Zn3MnTe4 [P-43m] / r²SCAN+rVV10 / average volume per atom: 28.9 Å³/atom
Br2GeTbY [P3m1, No. 156] / r²SCAN+rVV10 shifted to the HSE06 gap / RI (long-wavelength limit): 3.36 / high-frequency dielectric constant: 11.3 / refractive index at 589 nm: 2.40 / double refraction at long wavelengths: 0.972 / Δn(589 nm): 0.936 / lowest photon energy with direct absorption coefficient α_dir ≥ 1 μm⁻¹: 0.91 eV
NiPt2 [P-3m1, No. 164] / DFT-r2SCAN / average atomic basin volume of nickel from Bader analysis: 10.3 Å3 / average atomic basin volume of platinum from Bader analysis: 16.1 Å3
MnSe3Sn2 [Pnma, No. 62] / r²SCAN+rVV10 shifted to the HSE06 gap / RI (long-wavelength limit): 3.46 / high-frequency dielectric constant: 12.0 / refractive index at 589 nm: 4.31 / double refraction at long wavelengths: 0.243 / Δn(589 nm): 0.865 / lowest photon energy with direct absorption coefficient α_dir ≥ 1 μm⁻¹: 1.18 eV
GaPd2SnSr [P4/nmm, No. 129] / DFT-r2SCAN / 450 nm reflectance: 48 % / 550 nm reflectance: 64 % / 633 nm reflectance: 69 % / 650 nm reflectance: 68 %
Ag4BaIn4 [P42/nmc, No. 137] / DFT-r2SCAN / ΔEf: -0.23 eV/atom
RhS4Ti2 [C2/m, No. 12] / DFT-r2SCAN / rhodium 4d occupation number per atom: 8.0 / band center ε_4d − EF of occupied Rh states: -2.92 eV / titanium 3d occupation number per atom: 2.8 / band center ε_3d − EF of occupied Ti states: -3.09 eV / sulfur 3p occupation number per atom: 4.5 / band center ε_3p − EF of occupied S states: -4.48 eV
Al3Cu2La3 [Cmcm, No. 63] / DFT-r2SCAN / elastic constant C44: 12.5 GPa / elastic constant C55: 41.5 GPa / elastic constant C66: 25.2 GPa